Computed values

compound & space group & system & method & outer atoms move out from slab middle (Cl) [Å] & outer atoms move out from slab middle (N) [Å] \\
\hline
(001)-oriented monoclinic C$_{2}$H$_{8}$Cl$_{2}$CuN$_{4}$ surface & No. 15 & terminated by NCl over Cu & r2SCAN+rVV10 & 0.00 & -0.19 \\